r2SCAN+D3(BJ) gives Nb2ZrSeTe5 [P3m1] (-1.2% biaxial strain in the (0001) plane) a strain perpendicular to the (0001) plane of 0.750 %.